First-principles data

Q: What does PBE give for RhCo$_{2}$Ni$_{2}$ in Immm?
A: The computed band gap is 0.00 eV.

Task: estimate the PBEsol result for Cr at the Re position in MgTaReZn in F-43m (1 in 8).
Answer: lattice constant a 6.300 Å, mean distance from the doped site to its 8 nearest neighbours 2.714 Å and change in volume per atom -0.301 %

Q: What does PBEsol give for a (1 1 0)-oriented CoNiSi$_{2}$ surface in Pmm2 (6.5 Å film)?
A: The mean distance to the nearest neighbour is 2.292 Å, the distance between the film's outermost nuclei is 4.402 Å and the shortest distance between two atoms is 2.211 Å.

Q: What does PBEsol give for ordered Ta$_{0.5}$Nb$_{0.5}$P in Pc?
A: The mean distance from Nb to its 6 nearest neighbours is 2.520 Å and the mean distance from Ta to its 6 nearest neighbours is 2.519 Å.